formula & symmetry & case & functional & result \\
\hline
Na$_{2}$MgH$_{4}$ & No. 139 & - & HSE06 & magnetic moment 0.0 μB per atom \\
Ni2CrWO8 & P2 & (100) surface & r²SCAN & E$_{surf}$ 1.1 J/m² \\
germanium triphosphide (GeP$_{3}$) & No. 166 & - & r²SCAN+rVV10 & E$_{form}$ 0.0 eV atom⁻¹ \\
KAcS$_{2}$ & No. 194 & (20$\bar{2}$1) face & r²SCAN+rVV10 & E$_{surf}$ 0.7 J/m² \\
Al2Re2O9 & Cmc21 & - & r²SCAN & E$_{form}$ -2.3 eV atom⁻¹ \\
SrCu2SnGeTe4 & Cm & - & HSE06 & calculated E$_{g}$ (direct) 0.55 eV \\
MgAg$_{2}$Sb & No. 139 & - & r²SCAN & rms Fermi velocity 10.16 10⁵ m/s; plasma frequency ω$_{p}$ along a 4.98 eV; ω$_{p}$,b 4.98 eV; c-axis plasma energy ħω_p 7.06 eV \\
Zr$_{2}$Rh & No. 139 & - & PBEsol & modulus of elasticity in shear 57 GPa; tensile modulus 152 GPa \\
Sr$_{3}$CaY$_{2}$MgSn$_{5}$O$_{18}$ & No. 11 & - & HSE06 & calculated energy gap 4.2 eV \\
NiAs-type IrSn & No. 194 & - & r²SCAN & compression modulus 173 GPa \\
ordered Hf$_{0.5}$Zr$_{0.5}$O$_{2}$ & No. 115 & - & r²SCAN & κ$_{L}$ along the highest-κ direction at 300 K (r2SCAN, BTE) 3.90 W m-1 K-1 \\
Ag$_{3}$Ir$_{5}$S$_{9}$ & No. 148 & - & r²SCAN & electronic part of the relative permittivity at the r²SCAN level 12.99 \\
AlIrSe$_{3}$ & No. 62 & - & r²SCAN+rVV10 & compression modulus 40 GPa \\
LiMn3Ge2Te6 & R-3m & - & r²SCAN & maximum local magnetic moment 4.36 μ_B; volume magnetization μ$_{0M}$ 0.16 T; absolute DOS spin polarization at E$_{F}$ 53 %; energy by which FM order is favored over the best competing order -53 meV per magnetic atom \\
GaSnAsO$_{6}$ & No. 149 & - & TASK & calculated E$_{g}$^dir − E$_{g}$ (TASK) 0.05 eV \\
CdRh2S4 & Fd-3m & - & DD-r²SCANH with spin-orbit coupling & calculated energy gap 1.7 eV \\
NiNb2O6 & Pbcn & - & HSE06, on the structure from r²SCAN+U & high-frequency dielectric constant 4.96 \\
Hf$_{2}$Ni$_{2}$GaSb & No. 122 & - & Meep, on r²SCAN with the gap of HSE06 & wire-grid PER at 365 nm 53.9 dB; transmittance of the wire-grid polariser at a wavelength of 365 nm 58 % \\
LiCu2Mn6Te9 & Pmmn & - & r²SCAN & magnetic moment 0.0 μB per atom \\
Cs$_{2}$AgGaBr$_{4}$Cl$_{2}$ & No. 139 & (101) face & r²SCAN+rVV10 & E$_{surf}$ 0.2 J/m² \\
ZnCo2O4 & Fd-3m & temperature: 300 & Boltzmann equation in PET-MAD, on a structure that the potential relaxed and DFT didn't & average κ$_{L}$ at 300 K (MLIP, BTE) 54.65 W m-1 K-1; lattice thermal conductivity along the most conductive direction at 300 K from the Boltzmann transport equation with a machine-learned potential 54.65 W m-1 K-1; smallest eigenvalue of κ$_{lat}$ (ML potential, phonon BTE, T = 300 K) 54.65 W m-1 K-1; MLIP-based Boltzmann-transport lattice thermal conductivity anisotropy (highest/lowest direction) at 300 K 1.00; isotopically pure mean κ$_{L}$ at 300 K (MLIP, BTE) 57.29 W m-1 K-1; phonon ⟨Γ/ω⟩ at 300 K (MLIP, BTE) 0.34 % \\
CuAl$_{4}$Sb$_{3}$Te$_{2}$ & No. 119 & temperature: 300 & Boltzmann equation in r²SCAN & average lattice thermal conductivity at 300 K (r2SCAN) 15.4 W m-1 K-1; lowest directional κ$_{L}$ at 300 K (r2SCAN, phonon BTE) 9.61 W m-1 K-1; κ$_{L}$ anisotropy (max/min) at 300 K from the r²SCAN phonon BTE 1.90; mean ratio of phonon line width to phonon frequency at 300 K (DFT-BTE, r2SCAN) 0.77 %; ratio of coherence conductivity κ$_{c}$ to total lattice thermal conductivity κ$_{L}$ at 300 K (BTE with the r2SCAN functional) 0.59 % \\
Li$_{5}$B$_{4}$ & No. 164 & - & r²SCAN & E$_{form}$ -0.1 eV atom⁻¹ \\
K$_{2}$GaAlSe$_{4}$ & No. 15 & - & r²SCAN & magnetic moment 0.0 μB per atom \\
BaNiF6 & R-3m & - & r²SCAN+rVV10 & E$_{form}$ -2.8 eV atom⁻¹ \\
MoReSi$_{2}$ & No. 4 & (101) face & r²SCAN & E$_{surf}$ 2.4 J/m² \\
Ba5Y3Zn3TaO15 & P63mc & - & r²SCAN & mass density 6.48 g/cm^3; cohesive energy per atom 5.82 eV atom⁻¹ \\
OsTe2 & Pa-3 & temperature: 600, bands: hse06, doping: 21 & r²SCAN's bands fitted to HSE06's (without spin-orbit coupling) & E$_{g}$ (HSE06) of the input bands (negative values indicate overlap) 0.48 eV \\
CuSeCl$_{5}$ & No. 5 & temperature: 300, bands: hse06, carriers: electrons, doping: 19 & AMSET without the carriers' screening of phonons (r²SCAN's bands fitted to HSE06's, with spin-orbit coupling) & thermoelectric power from AMSET for 10¹⁹ electrons/cm³ at 300 K -425 μV K⁻¹; peak n-type thermoelectric power factor S²σ at 300 K from AMSET 9.0 μW/(cm K²); AMSET-calculated best-axis power factor (PF) at 300 K, maximized over electron concentration 26.8 μW/(cm K²); n-type power factor anisotropy at 300 K (AMSET, best-axis peak over worst-axis value at the same doping) 390.5; maximum n-type thermoelectric figure of merit at 300 K for an assumed κ$_{L}$ 0.23 \\
LaMnGeO$_{5}$ & No. 55 & - & r²SCAN+U & compression modulus 159 GPa \\
CdZnGeSiAs$_{4}$ & No. 82 & - & r²SCAN & V/N 23 Å³/atom \\
ZnGa3Al2As6 & P31m & (11-20) surface & r²SCAN & E$_{surf}$ 0.7 J/m² \\